Calculated properties

At the AM05 level, AgBr6Cs2P (space group Fm-3m) shows a directional harmonic mean hole mass ⟨1/mh*⟩⁻¹ of 0.376 m₀. At the r2SCAN level, La2MgO6Zr (space group C2/m) (remark: doubtful) shows a directional harmonic mean hole mass ⟨1/mh*⟩⁻¹ of 2.034 m₀. According to GLLB-SC, CaSn2Te3 (space group P-3m1) has a directional harmonic mean hole mass ⟨1/mh*⟩⁻¹ of 0.169 m₀. According to LDA, BiO8SbY2 (space group Cmmm) has a directional harmonic mean hole mass ⟨1/mh*⟩⁻¹ of 1.886 m₀.